{"formula": "In2Ga2PN2Sb", "sg": "#81", "case": "SL with (m, n) = (2, 2)", "xc": "MACE-MPA-0 (machine-learned potential)", "elastic Debye temperature [K]": 264.1}
{"formula": "Sr2CeZrN4", "sg": "P2/m", "case": "1 + 1 superlattice", "xc": "r²SCAN", "formation energy [eV/atom]": -1.51}